La3RuPt (space group P21/c); r²SCAN; bare plasma frequency ω$_{pl}$ 2.11 eV; Fermi-surface rms average of v$_F$ 2.36 ×10⁵ m/s; figure of merit ρ$_{0λ}$ 27.9 ×10⁻¹⁶ Ω m²; minimum plasma frequency 1.90 eV; plasma frequency along the direction where it is highest 2.37 eV; resistivity × MFP along the best axis 22.4 ×10⁻¹⁶ Ω m²
Ti3Ta2Nb7 (space group Immm); r²SCAN; σ$_{abs}$/V for a small spherical nanoparticle in water at λ = 400–700 nm 16 μm²/μm³; σ$_{abs}$/V for a small spherical nanoparticle in water at λ = 700–1350 nm 3.3 μm²/μm³
ScMg$_4$Cu$_5$ intermetallic (space group P4/mmm, No. 123); r²SCAN; CIELAB lightness 87; a* (CIELAB colour) 0.00; CIELAB b* (+ yellow, − blue) 2; C* (CIELAB color) 2
MgTiIr2 (space group Fm-3m); r²SCAN; electron effective mass m* 0.14 m₀
Rb$_2$CeTeO$_6$ (space group Fm$\bar{3}$m, No. 225); r2SCAN with spin–orbit coupling; spin-orbit splitting energy Δ$_0$ of the valence band 0.018 eV; spin splitting ΔE$_{VB}$ 0.00 meV; spin-splitting parameter α of the valence band 0.00 eV Å; spin-splitting energy ΔE (CB) 0.00 meV; spin-splitting parameter α of the conduction band 0.00 eV Å
Sr$_2$Cu$_2$Ga$_3$ intermetallic (space group C2/m, No. 12); r²SCAN; Fermi-level density of states 0.38 per eV per atom
thallium indium protactinium chloride TlIn$_2$PaCl$_8$ (space group P2/m, No. 10); r2SCAN+rVV10; mean atomic volume 32 Å³/atom
niobium gallium silicide Nb$_3$GaSi (space group Cmmm, No. 65); r²SCAN; real relative permittivity (n² − k²) at 633 nm 4.1; optical dielectric constant (imaginary part, 633 nm) 21
Ti$_2$PdCuGa$_2$ intermetallic (space group P$\bar{6}$m2, No. 187); r²SCAN; bulk modulus B$_0$ 142 GPa
Sr$_{11}$In$_3$Ga$_4$ intermetallic (space group Fm$\bar{3}$m, No. 225); r²SCAN; d ln μ/d ln V of the magnetic moment μ 1.52; incompressibility K 26.4 GPa
yttrium plutonium arsenide YPuAs$_2$ (space group R$\bar{3}$m, No. 166); r²SCAN; N_4d(E$_F$) of Y in states/(eV·Y atom) 0.079; N_6d(E$_F$) of Pu in states/(eV·Pu atom) 0.077; N_5f(E$_F$) of Pu in states/(eV·Pu atom) 0.092; N_4s(E$_F$) of As in states/(eV·As atom) 0.00; N_4p(E$_F$) of As in states/(eV·As atom) 0.046
strontium chromium oxide SrCrO$_3$ (space group P4/mbm, No. 127); r2SCAN+U; closest Cr–O contact distance 1.87 Å; closest Sr–O contact distance 2.69 Å
vanadium manganese silicide V$_2$MnSi (space group Ama2, No. 40); r²SCAN; G-modulus 136 GPa; tensile modulus 312 GPa; Poisson ratio (ν) 0.15; crystal density 6.34 g/cc; incompressibility K 150 GPa; A^U 0.06
alpha-PbO2-type MgH$_2$; r²SCAN; electron effective mass m* 0.53 m₀
rubidium lanthanum bismuth selenide Rb$_2$LaBiSe$_4$ (space group P2/m, No. 10); r2SCAN+rVV10; effective mass of electrons along the crystallographic b axis 0.18 m₀; electron eff. mass (11° off the (100) normal) 0.63 m₀; electron effective mass at 11° from the c axis 1.5 m₀
ZrH$_2$S (space group Pmmn, No. 59); r²SCAN; heat of formation -0.9 eV per atom